DFT results

Within r²SCAN, Ag2Sr2SeTeF2 in Cmm2 is found to have a conduction-band effective mass of 0.28 m_e.

ordered Cs3Ta0.5Nb0.5Se4 in P-43m (at the lattice parameters of Cs6TaNbPo8) was studied in HLE17, where its conduction-band effective mass equals 1.85 m_e.

Li2InGaSe2Te2 in P1 was studied in AM05, where its conduction-band effective mass equals 0.15 m_e.

Within r2SCAN+D3(BJ), C4H5IN2O in P-1 (P = 8 GPa) is found to have a conduction-band effective mass of 1.87 m_e.

CdNa2Br4 in Cmmm (-0.75% [001] uniaxial strain) was studied in GGA-PBEsol, where its conduction-band effective mass equals 0.35 m_e.

SnCdPb2S4 in Pmm2 was studied in TASK (remark: doubtful: the gap is so narrow that the bands may be inverted), where its conduction-band effective mass equals 0.30 m_e.

Within GGA-PBEsol, K2O (dipotassium monoxide) in P42/mnm is found to have a conduction-band effective mass of 0.37 m_e.

Within GLLB-SC, MoNb2O8 in Cmm2 (remark: doubtful: the result may have an error that comes from the set-up or the analysis) is found to have a conduction-band effective mass of 1.97 m_e.

Within GGA-PBEsol, ordered Zr0.5Ti0.5O2 in Pmmm (remark: doubtful) is found to have a conduction-band effective mass of 1.00 m_e.

In2GaAlN4 in Imm2 (+2% biaxial strain in the (001) plane) was studied in GLLB-SC, where its conduction-band effective mass equals 0.16 m_e.

AlSnSb in P-3m1 was studied in r2SCAN+rVV10, where its conduction-band effective mass equals 0.18 m_e.

C2H6S2 in P212121 (+4.5% shear strain between [100] and [010]) was studied in PBEsol+D3, where its conduction-band effective mass equals 1.37 m_e.

B1 aluminium nitride (-3% [110] uniaxial strain) was studied in SCAN+rVV10, where its conduction-band effective mass equals 0.36 m_e.

C10H12O8 in P-1 (P = 6 GPa) was studied in BLYP+D3, where its conduction-band effective mass equals 3.86 m_e.

BiLaRb2S4 in P2/m was studied in optB86b-vdW (remark: doubtful), where its conduction-band effective mass equals 0.42 m_e.

SnAlAgS4 in C2 was studied in rSCAN, where its conduction-band effective mass equals 0.34 m_e.

Within WC, alpha-aluminum trihydride (P = 5 GPa) is found to have a conduction-band effective mass of 0.33 m_e.

Mg2RuH6 in Fm-3m (+1% uniaxial strain along [111]) was studied in r²SCAN, where its conduction-band effective mass equals 0.71 m_e.

Within PBEsol+D3(BJ), Cd3Be2Te5 in Imm2 is found to have a conduction-band effective mass of 0.11 m_e.

Within HSE06+D3, Ga2In4Se5S in P3m1 (P = 2 GPa) is found to have a conduction-band effective mass of 0.14 m_e.

Within rSCAN, ordered Mg0.5Zn0.5O in P3m1 (-3% [11-20] uniaxial strain) is found to have a conduction-band effective mass of 0.28 m_e.

Sc2S2Se in Immm ([001]–[100] shear strain: +4.5%) was studied in HSE06, where its conduction-band effective mass equals 0.45 m_e.

Within TM, C6H18B3Cl6N3Ge3 in R3c is found to have a conduction-band effective mass of 0.83 m_e.

C3H20N4O10 in Fmm2 (at 2 GPa) was studied in rVV10, where its conduction-band effective mass equals 0.63 m_e.

InK2CsBr4 in I4/mmm (P = 1 GPa) was studied in GGA-PBEsol, where its conduction-band effective mass equals 0.44 m_e.

Within r2SCAN+D3(BJ), C2H6Mg in P21/c is found to have a conduction-band effective mass of 0.44 m_e.

Within WC, Ca4Sn2S3O5 in Pm is found to have a conduction-band effective mass of 0.32 m_e.

Within GGA-PBEsol, Ca4Sr2SeTe5 in C2/m (remark: doubtful) is found to have a conduction-band effective mass of 0.34 m_e.

Ca2Sb2O7 in P21 was studied in r2SCAN+D3(BJ)-ATM, where its conduction-band effective mass equals 0.56 m_e.

ScOBr in C2/m was studied in revTPSS, where its conduction-band effective mass equals 2.51 m_e.

Within r²SCAN, C2I4O2Pt2 in C2/c (-1.5% biaxial strain in the (001) plane) (remark: doubtful) is found to have a conduction-band effective mass of 1.97 m_e.

Within GGA-PBEsol, NiRb2BrCl2I in Amm2 (remark: doubtful) is found to have a conduction-band effective mass of 0.92 m_e.